Simulation summary

compound, space group, functional, formation energy [eV/atom]
Mn2FeRh2Pd2Pb, Pmmn, r2SCAN meta-GGA, -0.3
Ca5Lu5Co2Ni14GaSi3, P-1, r2SCAN meta-GGA, -0.4
KTa2W2N5, "P-6m2, No. 187", r2SCAN meta-GGA, -0.9
LiBeVO4, "I-4, No. 82", r2SCANh, -2.7
Ba2Sr2Hf3Nb4O15, "P4/mbm, No. 127", r2SCAN meta-GGA, -3.2
CuAsS2, "R-3, No. 148", r2SCAN+rVV10, -0.2
ZnBeO2, "Pna21, No. 33", r2SCAN meta-GGA, -2.3
BaCu2Te2, "Pnma, No. 62", HSE06+D3, -1.0